DFT results

crystal; space group; system; functional; remark; result
clean W(110); -; "surface W atom (bonded to 10 W, and to 2 F of the adsorbate; level with the adsorbate-free surface's top heavy atom) beside reacted SF6 (split into FS (on W) and 5 × F (on W)), surface coverage 0.88 nm⁻²"; r2SCAN on r2SCAN+rVV10 geometries; other products may be lower; "ground-state QTAIM charge of W 0.39 e; Bader charge of W with the core hole (hole charge included) -0.12 e"
4H-SiC; P63mc; interstitial N next to interstitial N, 4H polytype, charge +1, spin 1/2, about C1 symmetry, nucleus: N with 1 C at 1.39 Å and 2 Si at 1.67 to 1.73 Å, part of the defect, 2.14 Å from the atom with the most spin; DFT-HSE06; this charge is never the stable one; integrated p spin density inside the atomic PAW sphere 0.113 electrons
gas-phase dissociative ionization e⁻ + HfH(NMe2) → Hf(NMe2)⁺ + H + 2 e⁻; -; -; CCSD(T)//ωB97X-D3(BJ); "not checked against measurements; the spin-orbit correction may lower a closed shell slightly too much; spin-contaminated"; E_th (thermochemical, 0 K) 8.88 eV
YAG (Y₃Al₅O₁₂); -; interstitial silicon (Siᵢ); DFT-HSE06; "a lower state may be missing; the host's gap may be too narrow; this method missed its lab check"; "(4+/2+) charge transition level above the VBM 3.74 eV; (4+/2+) charge transition level below the CBM 2.55 eV; (2+/0) charge transition level above the VBM 5.17 eV; (2+/0) charge transition level below the CBM 1.13 eV"
amorphous InGaZnO_x (In/Ga/Zn molar ratio 5/1/6); -; "In atom (bonded to 5 O; to 6 O without the defect; 2.22 Å from the defect) at an O vacancy (charge 0; the missing O was bonded to 3 In; nearest metals In at 1.3 Å, In at 2.2 Å, In at 3.0 Å, Zn at 3.3 Å and In at 3.3 Å)"; DFT-r2SCAN; "not checked against measurements; a learned potential made the glass; includes a lasting rearrangement of the glass; with the core hole its sign may differ"; "In 1s binding energy shift in the initial-state approximation, relative to the In mean in the pristine film 0.14 eV; initial-state In 1s core-level binding energy shift relative to the same atom in the defect-free structure 0.43 eV"
the reaction CH3CCH* → CH2CCH* + H* on Al-terminated RuAl(100); -; -; harmonic transition-state theory on RPBE//rev-vdW-DF2; -; "300 °C reverse rate constant per site at unit coverages, log10(k/s⁻¹) 1.7; reactive sticking coefficient at 300 °C (log10) -8.8"
isolated neutral Se–Zr atom pair; -; lowest-energy electronic solution found, head-on encounter, energy as E_CM; scalar-relativistic ωB97M-V; not checked against measurements; "closest-approach distance at 1 eV 1.795 Å; closest-approach distance at 3 eV 1.738 Å; closest-approach distance at 10 eV 1.608 Å; closest-approach distance at 30 eV 1.410 Å; closest-approach distance at 100 eV 1.127 Å; closest-approach distance at 300 eV 0.865 Å"
CaNi₂Ge₂; I4/mmm; relaxed using the r2SCAN functional; HSE06 + Boltzmann transport with a constant mean free path; not checked against measurements; "orbital MR (B ⊥ I, Bλ = 100 T nm, three-axis average) 1.2 %; orbital MR (B ⊥ I, Bλ = 1000 T nm, three-axis average) 33 %; orbital LMR at B × MFP = 100 T nm (mean of three axes) 0.69 %; orbital LMR at B × MFP = 1000 T nm (mean of three axes) 16 %"
clean Ru(0001); -; "reaction SiMe3Cl → C3H8ClSi* + H* (by C-H scission; SiMe3Cl = chlorotrimethylsilane), in-plane cell area 1.01 nm²"; r2SCAN+rVV10; -; "d_TS(C–H) of the bond cleaved in the reaction 1.49 Å; lower bound on the imaginary frequency along the reaction coordinate at the transition state 992 cm^-1; zero-point energy correction to the transition-state energy relative to the separated reactants -0.18 eV"
Al_Ti substitutional defect in the TiN(111)/m-HfO₂(001)/TiN(111) heterostructure; -; in the outermost electrode layer at interface 1, site coordinated by 1 Hf, 3 N and 1 O, areal density 6.3×10¹³ cm⁻²; DFT-r2SCAN; "one site in one model; not checked against measurements"; defect formation energy with E_F at the electrode's Fermi level, referenced to bulk fcc Al and hcp Ti 1.32 eV
organosilicate glass (SiCOH) with one methyl group to each Si (modelled as Si22C22O33H66); -; reaction Si-CH3 + HF → Si-F + CH4 of one molecule with one Si-CH3 bond, at one 1.84 Å bond picked as typical, with the attacked Si bonded to 3 O and 1 C, and the leaving C to 3 H and 1 Si at angles of 109°, 111° and 113° to the bond; r2SCAN+rVV10; "this method missed its lab check on reaction energies; the glass is a bond-switching model"; ΔE_rxn (vs. free molecule + empty glass, by-product removed to the gas phase, negative = favourable) -1.59 eV
β-Si₃N₄; P6₃/m; complex formed by oxygen at the nitrogen position and oxygen at the nitrogen position (ON–ON), C1 geometry, q = 0; DFT-r2SCAN; the structure may be metastable in r2SCAN; "average distance to 2 neighbouring Si atoms from the defect O whose closest Si is nearer 1.618 Å; average O–Si bond length (2 bonds) for the defect O atom farther from its nearest Si 1.642 Å; net spin magnetic moment 0 Bohr magnetons"
HfO₂:(Y,Nb) in the polar Pca2₁ phase, on 12.5% and 12.5% of cation sites respectively; -; zero stress, single Hf₂₄Y₄Nb₄O₆₄ SQS, homogeneous polarization switching via the tetragonal phase; r2SCAN+rVV10; "this method missed its lab check; real films switch at far lower fields"; "intrinsic coercive field for forward switching, from the steepest slope of the energy path 10.9 MV/cm; ideal coercive field from the steepest point of the switching energy profile, backward 13.1 MV/cm"
NbAs; I4₁md; isolated [100] wire in vacuum, 0.81 nm in diameter,, 10 atoms/cell, cell formula Nb₅As₅, 300 K, I ∥ wire axis, site-projected within atomic spheres; DFT-r2SCAN; very sensitive to the Fermi level; relative contribution of under-coordinated atoms to the ballistic conductance 86.0 %
one tungsten atom on an unsupported 1T-phase HfS₂ monolayer with one sulfur vacancy on the upper side; -; in its adsorbed configuration, reached from the upper face; r2SCAN+rVV10; this method missed its lab check; atom height above the monolayer mid-plane 2.02 Å
N₂H₄ on clean TiN(100); -; molecular adsorbate, areal density 0.86 nm⁻²; vdW-DF2; -; closest bonding distance of adsorbate N to surface Ti 2.49 Å